With DFT-r2SCAN, we obtain for BaMg$_2$RhIn intermetallic (P4/mmm, tetragonal) an optical absorption per unit volume of a small spherical particle in water between 400 and 700 nm of 14 μm²/μm³ and an optical absorption per unit volume of a small spherical particle in water between 700 and 1350 nm of 8.8 μm²/μm³.